First-principles data

We ran DFT-PBEsol on rhombohedral barium hexafluoroiridate(IV) in R-3m, No. 166 ((11-20) biaxial strain, ε = -0.75%) and found that its lowest q = 0 optical phonon frequency ν_opt (minus sign if imaginary) is -31.44 cm^-1.
We ran DFT-r2SCAN on tetragonal SrMg2Bi2 in I4/mmm, No. 139 (+2% (001) biaxial strain, out-of-plane dimension fixed) and found that its lowest q = 0 optical phonon frequency ν_opt (minus sign if imaginary) is 34.72 cm^-1.